First-principles data

crystal & space group & system & theory & remark & result & experiment \\
\hline
Mo3 Ru1 & P2₁/m & - & LDA & - & calculated band gap 0.00 eV & Mo3 Ru1 (phase not stated): band gap = 0 eV (a metal, no gap) \\
CaSn2O5 & C2/c & - & SevenNet-l3i5 (machine-learned potential) & - & lowest optical phonon at the zone centre (negative if imaginary) -59.32 cm⁻¹ & - \\
Nb2V3Fe & R-3m & -0.8% biaxial strain in the (0001) plane & SevenNet-0 (machine-learned potential) & - & volume 14.5 Å³/atom & - \\
Ba1 Mn4 P4 Y1 & P4/mmm & - & HSE06 & doubtful & elastic constant C44 19.63 GPa; Poisson's ratio (Hill average) 0.268; longitudinal speed of sound in a polycrystal 4.575 km/s; transverse speed of sound in a polycrystal 2.575 km/s; elastic Debye temperature 315.1 K & - \\